DFT results

When an unsupported 3.96-nm-thick nanosheet with (0001) faces, made of hexagonal Co in P6_3/mmc (20-layer slab at 300 K, current in the [11-20] direction, from site projections within atomic spheres) is calculated with GGA-PBEsol, the share of the ballistic conductance carried by surface states (over 75% of their weight within 5 Å of the surface) is 1 %. When a Cu interstitial defect (Cu_{i}) in diamond cubic Si in Fd-3m (charge 0, spin 1/2, about Td symmetry, nucleus: Si with 4 Si at 2.35 to 2.36 Å, 9.73 Å from the atom with the most spin, mean of 12 alike) is calculated with r²SCAN on HSE06 geometries (remark: probably depends on the cell's size), the net spin on the atom (in its Voronoi cell) is 0.005 electrons.